Calculated properties

Ba2SnOF6 (Cc, monoclinic) | r2SCAN meta-GGA | mean Bader charge (Ba): 1.73 e | mean Bader charge (Sn): 2.72 e | mean Bader charge (O): -1.30 e | mean Bader charge (F): -0.82 e